Simulation summary

HSE06 gives Sr4Cu4Sb3As (I4mm) a density of states within about 0.4 eV of the Fermi level of 0.049 states/eV per atom. HSE06 predicts that the neutral V_{Zn} defect in BaPtZn (P6_3/mmc) (24-atom cell, from the pure elements) (remark: doubtful: it includes the strain energy of another functional's geometry) has a defect formation energy of 1.08 eV. HSE06 predicts that the La_{Nb} defect in A15 Nb3Au (8.33% La) has a density of states within about 0.4 eV of the Fermi level of 0.757 states/eV per atom. r2SCAN+SOC gives the neutral V_{Si} defect in LaAl2Si2 (P-3m1) (45-atom cell) a density of states within about 0.4 eV of the Fermi level of 0.370 states/eV per atom. SevenNet-l3i5+D3(BJ) (machine-learned potential) gives a neutral S-on-Se antisite in Ag2HgGeS2Se2 (C2) (32-atom cell, from the pure elements) a defect formation energy of -0.21 eV. r²SCAN predicts that a sheet of PtV2Se6 (C2/m) (1 layer) has a density of states within about 0.2 eV of the Fermi level of 0.277 states/eV per atom, a spin polarisation near the Fermi level of 50.48 % and a largest spin moment on one atom of 1.358 μB. GGA-PBEsol predicts that the (11-20) surface of SrPuO4 (R-3m) (7.8 Å film) (remark: doubtful) has a work function of 3.88 eV. GGA-PBEsol gives Ru2Co2CuAl5(101) surface (P4/mmm) (11.6 Å film) a surface energy of 2.78 J/m². GGA-PBEsol gives the Si_{Ga} defect in theta-CuGa2 (12.5% Si) a density of states within about 0.4 eV of the Fermi level of 0.273 states/eV per atom. HSE06 gives the (100) surface of LaSnO (P4/nmm) (8.1 Å film) a density of states within about 0.2 eV of the Fermi level of 0.189 states/eV per atom. BLYP predicts that the neutral Y_{Sc} defect (site 1 of 3) in YScN2 (C2) (36-atom cell, from the pure elements) (remark: doubtful: it includes the strain energy of another functional's geometry) has a defect formation energy of 0.68 eV. optPBE-vdW predicts that the W_{V} defect (site 1 of 2) in TaNbV2O6 (R3) (1 in 8) (remark: doubtful: it includes the strain energy of another functional's geometry) has a substitution energy of 2.57 eV. HISS predicts that Mg2Cd3S3Se2(100) surface (Imm2) (4.2 Å film) (remark: doubtful: it includes the strain energy of another functional's geometry) has a surface energy of 0.40 J/m². HSE06 predicts that the (001) surface of Ba2GeO4 (I4/mmm) (12.9 Å film) has a computed band gap of 3.18 eV. HSE06 gives Ag2V3S6Te (P-62m) a density of states within about 0.4 eV of the Fermi level of 0.329 states/eV per atom. HSE06 predicts that MgHgZn2SeS3 (Cm) has a density of 4.815 g/cm³, a mean distance to the nearest neighbour of 2.402 Å, a lattice constant a of 14.88 Å, a lattice constant b of 4.012 Å, a lattice constant c of 6.925 Å and a β of the conventional cell of 117.7 °.